First-principles data

Q: What does SevenNet-0 (machine-learned potential) give for tetragonal YIrInGa₄ (No. 123)?
A: The VRH shear modulus G is 18.20 GPa, the E_Hill is 51.06 GPa, the C11 is 118.7 GPa, the C12 is 64.59 GPa, the C13 is 73.15 GPa and the C33 is 126.0 GPa.

Q: What does SevenNet-0 (machine-learned potential) give for hexagonal Y₃NiGa₃Si₂ (No. 189)?
A: The VRH shear modulus G is 25.77 GPa, the E_Hill is 69.90 GPa, the C11 is 99.87 GPa, the C12 is 68.01 GPa, the C13 is 64.77 GPa and the C33 is 141.1 GPa.

Q: What does PET-OMat-S (machine-learned potential) give for monoclinic ordered Sc₀.₂₅In₀.₅Al₀.₂₅N (No. 12)?
A: The VRH shear modulus G is 103.6 GPa, the E_Hill is 259.9 GPa, the Poisson's ratio from the Hill-averaged bulk and shear moduli is 0.254, the longitudinal wave speed c_L in a polycrystal is 6.988 km/s, the polycrystalline transverse sound velocity is 4.012 km/s and the Debye temperature from elastic constants is 587.2 K.

Task: estimate the PET-OMat-S (machine-learned potential) result for triclinic ZnGa₂STeSe₂ (No. 1).
Answer: VRH shear modulus G 23.21 GPa, E_Hill 57.29 GPa, largest normal-mode wavenumber at the simulation cell's Brillouin-zone center 302.5 cm⁻¹, ΔE_mix vs. P1 ZnGa₂SSe₃ and P1 ZnGa₂STe₃ 6.708 meV atom⁻¹, Poisson's ratio from the Hill-averaged bulk and shear moduli 0.234 and longitudinal wave speed c_L in a polycrystal 3.739 km/s